According to ωB97M-V//r2SCAN+rVV10, the reaction O-H* + MoO2Cl2 → O-MoO2Cl* + HCl at a full inhibitor layer of 1,3-dimethylimidazol-2-ylidene (bound by IMe + H* → C5H9N2*; 0.7 per nm²) on amorphous SiO₂ surface with an OH density of 4.1 nm⁻² (surface cell area 1.45 nm²) (remark: not checked against measurements; includes a rearrangement of the surface; one patch of a glass that a learned potential made; the slab has a lower form) has a reaction energy (from the separated reactants to the separated products) of -0.09 eV.
According to r2SCAN+rVV10//rev-vdW-DF2, the reaction Al(C2H5)2(MeCp)* → Al(C2H5)2* + (MeCp)* on Al/Sc-terminated Al3Sc(111) (remark: this method puts whole depositions too far uphill) has a reaction energy (each species adsorbed separately) of -0.94 eV.
According to rev-vdW-DF2 on r2SCAN+rVV10 geometries, the reaction Hf-N + NH3 → Hf-NH2 + H-N of one molecule with one Hf-N bond in Hf2Si2O5N2 (amorphous) (at one 2.33 Å bond picked as typical, with the attacked Hf bonded to 6 O and 1 N, and the leaving N to 1 Si and 3 Hf at angles of 90°, 101° and 114° to the bond) (remark: the same calculation in r2SCAN+rVV10 missed its lab check on reaction energies; a learned potential made the glass; other bonds change too; the search is unsure in glasses with a metal; includes a lasting rearrangement of the glass) has a reaction energy (from the free gas and the empty glass, negative if favourable) of 0.49 eV.
According to HSE06-D3(BJ)//r2SCAN+rVV10 with a CCSD(T) cluster correction, the reaction CH3* + H* → CH4(g) (recombinative desorption) at two bonded surface atoms (Ge-CH3 and Ge-H) on Si(110) with H termination away from the reaction site (1.25 nm² supercell) (remark: not checked against measurements) has a reaction energy (to the separated products) of 1.17 eV, a reaction energy (to the adsorbed products, before desorption) of 0.99 eV and a desorption energy of the gaseous product of 0.18 eV.